Formula & Space group & System & Method & ²⁷Al quadrupolar coupling constant [MHz] & ∫(ρ↑ − ρ↓) dV over the atom's Voronoi cell [electrons] \\
\hline
wurtzite AlN & P63mc & Be on Al's site next to Y on Al's site, charge 0, spin 1/2, about C1 symmetry, nucleus: Al with 4 N at 1.84 to 1.94 Å, 1.94 Å from the atom with the most spin & r²SCAN on HSE06 geometries & 7.40 & -0.001 \\